Compound, Symmetry, Method, Energy of formation [eV/atom]
NiPt5Cu4, P4/mmm, DFT (r2SCAN), -0.15
Sr3Ga2Sn4, C2/m, DFT (r2SCAN), -0.58
V2Ru5Ir, Cm, DFT (r2SCAN), -0.24
V4CrFe, P4/mmm, DFT (r2SCAN), -0.05
KMo3Se3, P6_3/m, DFT (r2SCAN), -0.84
Zr2NbGa2, P4/mbm, DFT (r2SCAN), -0.55
Na4Pu3HfTe8, R-3m, r2SCAN+rVV10, -1.27
Y2PdAl, P4/mmm, DFT (r2SCAN), -0.63
Fe2Rh5Pt5, C2/m, DFT (r2SCAN), -0.16
Y3Co2In3, Amm2, DFT (r2SCAN), -0.36
RaLa2Mn2O7, I4/mmm, r2SCAN+U, -2.97
Sr2Au2Al, C2/c, DFT (r2SCAN), -0.69
Y3Ga4Al4, Immm, DFT (r2SCAN), -0.51
MnPd14Sn, P4/mmm, DFT (r2SCAN), -0.22
Ba2CaAg3Sn4, P-4m2, DFT (r2SCAN), -0.46
KTl2NbS4, Pmn2_1, r2SCAN+rVV10, -0.94